formula	space group	functional	result
Cs8H3Br4Cl	R-3m, #166	r²SCAN+rVV10	dNN(Cs–H) 3.28 Å; dNN(Cs–Cl) 3.39 Å; dNN(Cs–Br) 3.51 Å
CsTlAs	C2/m, #12	r²SCAN+rVV10	dNN(As–As) 2.46 Å; dNN(Tl–As) 2.94 Å; dNN(Cs–As) 3.51 Å
MgNiCl4	Imma, #74	r²SCAN+U	dNN(Ni–Cl) 2.43 Å; dNN(Mg–Cl) 2.50 Å
CsTl2TiBr6	C2/m	r²SCAN+U+rVV10	dNN(Ti–Br) 2.58 Å; dNN(Tl–Br) 3.17 Å; dNN(Cs–Br) 3.45 Å
CaMnP2O7	P21/c, #14	r²SCAN+U	dNN(P–O) 1.51 Å; dNN(Mn–O) 2.08 Å; dNN(Ca–O) 2.37 Å
Rb3Ag3MgCl8	R-3m, #166	r²SCAN+rVV10	dNN(Mg–Cl) 2.54 Å; dNN(Ag–Cl) 2.74 Å; dNN(Rb–Cl) 3.19 Å
BaYSe2F	P4/mmm, #123	r²SCAN+rVV10	dNN(Y–F) 2.17 Å; dNN(Y–Se) 2.78 Å; dNN(Ba–Se) 3.53 Å
NaTl3Sb2Te6	C2/m, #12	r²SCAN+rVV10	dNN(Sb–Te) 3.06 Å; dNN(Na–Te) 3.13 Å; dNN(Tl–Te) 3.21 Å
HfZr2CoRh2Al3	Amm2	DFT (r2SCAN)	dNN(Co–Al) 2.44 Å; dNN(Rh–Al) 2.70 Å; dNN(Hf–Rh) 2.74 Å; dNN(Zr–Rh) 2.76 Å
Ag3Zn2Ga2	C2/m, #12	DFT (r2SCAN)	dNN(Ag–Ga) 2.68 Å; dNN(Zn–Zn) 2.72 Å
C14H28CoNa2O20	P-1, #2	r²SCAN+U+rVV10	dNN(H–O) 0.98 Å; dNN(H–C) 1.08 Å; dNN(C–O) 1.25 Å; dNN(C–C) 1.38 Å; dNN(Co–O) 2.05 Å; dNN(Na–O) 2.31 Å
Mg4AuIn3	P4/mmm	DFT (r2SCAN)	dNN(Mg–Au) 2.81 Å; dNN(Mg–In) 3.14 Å
TiRhPdZn	I-4m2, #119	DFT (r2SCAN)	dNN(Rh–Zn) 2.66 Å; dNN(Ti–Pd) 2.66 Å; dNN(Ti–Rh) 2.66 Å
NaLiBr2	I-42d, #122	r²SCAN+rVV10	dNN(Li–Br) 2.52 Å; dNN(Na–Br) 2.81 Å
C11H13NO3	P-1, #2	r²SCAN+rVV10	dNN(H–N) 1.02 Å; dNN(C–H) 1.08 Å; dNN(C–O) 1.22 Å; dNN(C–C) 1.38 Å
KNa2YCl6	R3, #146	r²SCAN+rVV10	dNN(Y–Cl) 2.64 Å; dNN(Na–Cl) 2.71 Å; dNN(K–Cl) 3.00 Å
Na3Sc2NpS6	C2/m	DFT (r2SCAN)	dNN(Sc–S) 2.61 Å; dNN(Np–S) 2.78 Å; dNN(Na–S) 2.80 Å
Dy3CoAlS7	P63, #173	DFT (r2SCAN)	dNN(Al–S) 2.23 Å; dNN(Co–S) 2.43 Å; dNN(Dy–S) 2.74 Å
Pd8SbTe2	C2/m	DFT (r2SCAN)	dNN(Pd–Sb) 2.65 Å; dNN(Pd–Te) 2.65 Å
Ca2GeSi	P21/m, #11	DFT (r2SCAN)	dNN(Ge–Si) 2.51 Å; dNN(Ca–Si) 3.09 Å
Y6Al2N	Fm-3m, #225	DFT (r2SCAN)	dNN(Y–N) 2.35 Å; dNN(Y–Al) 3.40 Å
Tl5PSe4Br2	Amm2, #38	r²SCAN+rVV10	dNN(P–Se) 2.21 Å; dNN(Tl–Se) 3.17 Å; dNN(Tl–Br) 3.22 Å
C6H6NO6P	P21	r²SCAN+rVV10	dNN(H–O) 1.01 Å; dNN(C–H) 1.08 Å; dNN(O–N) 1.23 Å; dNN(C–C) 1.38 Å; dNN(C–O) 1.39 Å; dNN(P–O) 1.50 Å
KCrH2F6	C2/c, #15	r²SCAN+U	dNN(H–F) 0.97 Å; dNN(Cr–F) 1.87 Å; dNN(K–F) 2.64 Å
CaGeSiO5	C2/c, #15	DFT (r2SCAN)	dNN(Si–O) 1.63 Å; dNN(Ge–O) 1.80 Å; dNN(Ca–O) 2.25 Å
Pd(O2)Cl2	P-1, #2	r²SCAN+rVV10	dNN(O–O) 1.21 Å; dNN(Pd–Cl) 2.31 Å
PbGaIBr4	C2/m	r²SCAN+rVV10	dNN(Ga–Br) 2.28 Å; dNN(Pb–I) 2.99 Å
Ca2FeNb2O8	C2/c	r²SCAN+U	dNN(Nb–O) 1.86 Å; dNN(Fe–O) 2.04 Å; dNN(Ca–O) 2.22 Å
BaEu6H2Si3B6O26	P6mm, #183	DFT (r2SCAN)	dNN(H–O) 0.97 Å; dNN(B–O) 1.41 Å; dNN(Si–O) 1.62 Å; dNN(Eu–O) 2.35 Å; dNN(Ba–O) 2.94 Å
C12H26N8O10Pt	P-1, #2	r²SCAN+rVV10	dNN(Pt–O) 2.02 Å
La2Pt7Ga12	P-6	DFT (r2SCAN)	dNN(Pt–Ga) 2.51 Å; dNN(La–Ga) 3.22 Å; dNN(La–Pt) 3.22 Å
TiTcFeSb	F-43m, #216	DFT (r2SCAN)	dNN(Tc–Sb) 2.66 Å; dNN(Ti–Fe) 2.66 Å; dNN(Ti–Tc) 2.66 Å